Simulation summary

crystal, space group, system, theory, remark, formation energy [eV]
rhombohedral Ca3SiO5, R3m, "neutral Ca vacancy (site 1 of 3), 27-atom cell, from the pure elements", SevenNet-0+D3(BJ) (machine-learned potential), -, 7.91
NiCo₂V₃Si₃, P3m1, "neutral vacancy on the Si sublattice (next to 4 Co), pure-element reservoirs, 36-atom supercell", PBE, -, 3.07
LiSbTe₂, R3̄m, "neutral Li-on-Sb antisite, -1% biaxial strain in the (0001) plane of the ordered structure, 28-atom supercell, referenced to the pure elements", PBE, -, -0.75
PbSiGe₂, P1, "neutral H interstitial, pure-element reservoirs, 32-atom supercell", PET-OMAD-S (machine-learned potential), -, 0.81
rock-salt tin selenide, -, "neutral vacancy on the Se sublattice, 32-site supercell, μ_Se at the Se-rich limit", PBEsol, doubtful, 2.00
WMoS₂Te₂, P6̄m2, "neutral H interstitial, -0.75% biaxial strain in the (0001) plane of the ordered structure, 24-atom supercell, referenced to the pure elements", MACE-MPA-0+D3(BJ) (machine-learned potential), -, 0.12
HgCsF₃, P4/mmm, "neutral H interstitial, biaxially strained by +2% in the (001) plane, supercell of 30 atoms, pure-element chemical potentials", r²SCAN, -, 2.53
Al₂GaInO₆, R3, "neutral In-on-Ga antisite, pure-element reservoirs, 40-atom supercell", LDA, doubtful: it includes the strain energy of another functional's geometry, 0.97
TaSSe, P3m1, "neutral vacancy on the Se sublattice (site 4 of 4), pure-element reservoirs, 36-atom supercell", PBE+D3(BJ), -, 2.50
NiWO4, P2/c, "neutral Ni vacancy, 24-atom cell, from the pure elements", LDA, not the ground state; doubtful: it includes the strain energy of another functional's geometry, 2.37
niobium diselenide (NbSe₂), P6₃/mmc, "neutral interstitial Nb, 36-site supercell, μ_Nb at the Nb-rich limit", PBE+D3(BJ), -, -0.60
wurtzite GaN, P63mc, "neutral Ga vacancy, 36-atom cell, N-rich", PBE, -, 6.00
Pd₂ZrSrSb₂, R3m, "neutral interstitial Sb, pure-element reservoirs, 24-atom supercell", r²SCAN, doubtful: it includes the strain energy of another functional's geometry, 3.51
Al₄CuRu, R3̄m, "neutral vacancy on the Ru sublattice, pure-element reservoirs, 24-atom supercell", PET-MAD-S 1.6 (machine-learned potential), -, 1.76
TiV3Al2C2, P3m1, "neutral Al-on-Ti antisite, 32-atom cell, from the pure elements", r²SCAN, -, 1.73
HfSTe, -, "neutral Te vacancy in a sheet, under +2.4% of biaxial strain in its plane, 36-atom cell, from the pure elements", PW91, doubtful: it includes the strain energy of another functional's geometry, 2.20